With PBEsol+DMFT at 600 K with a fixed double counting, we obtain for NiCo2FeSe4 (space group #121) (double counting: fixed, kelvin: 600) a spectral weight on magnetic ions normalised to the total at the poorer edge of the DMFT energy gap, assigned 0 if there is no gap or a broad band sets it of 0.0 %.

With DFT-r2SCAN, we obtain for U4NbN5 (space group #87) a magnetic moment of 0.64 μB per atom.

Calculations on ScNbS2Br5 (space group #12) with DFT-HSE06 yield a calculated Eg of 2.50 eV.

With r2SCAN+rVV10, we obtain for CaVP2Se6 (space group #13) a calculated Eg of 1.29 eV.